Simulation summary

| compound | system | method | remark | average tilt of the tails away from the perpendicular to the surface [deg] |
|---|---|---|---|---|
| bare wurtzite ZnO(10-10) | ordered monolayer of the thiol C12H10S (R-SH → RS* + H*, R = biphenyl-4-yl, H* on a surface anion), 3.98 molecules per nm², 2 per cell | rev-vdW-DF2 | this kind of calculation missed its lab check; such tilts were far too large | 34.5 |